| crystal | space group | system | theory | remark | result |
|---|---|---|---|---|---|
| MnHgPI | P3m1 | - | r2SCAN | - | mean Fermi velocity 2.796 10⁵ m/s; largest spin moment on one atom 3.505 μB |
| TiMoN2 | P-3m1 | - | r2SCAN | - | mean Fermi velocity 3.521 10⁵ m/s |
| NiInSn | Amm2 | - | PBE | - | mean Fermi velocity 7.057 10⁵ m/s |
| L11 NiCu | - | - | PBEsol | - | mean Fermi velocity 3.478 10⁵ m/s |
| δ-niobium(III) nitride | - | - | LDA | - | mean Fermi velocity 8.722 10⁵ m/s |
| FeCoPdNi | Pmmm | biaxially strained by -3% in the (100) plane | PBEsol | doubtful | mean Fermi velocity 3.368 10⁵ m/s |
| hcp nickel | P63/mmc | - | r2SCAN | doubtful | mean Fermi velocity 2.751 10⁵ m/s |
| B2 cobalt monoaluminide | Pm-3m | - | PBE | doubtful | mean Fermi velocity 2.929 10⁵ m/s |